Simulation summary

compound  symmetry  theory  plasma energy ħω_p [eV]  RMS Fermi velocity [×10⁵ m/s]  figure of merit ρ0λ [×10⁻¹⁶ Ω m²]  lowest Drude plasma frequency [eV]  maximum plasma energy ħω_p [eV]  resistivity–mean free path product along the best axis [×10⁻¹⁶ Ω m²]
Rh2FeSn  I4/mmm  r²SCAN  5.14  7.65  15.9  4.25  6.58  9.79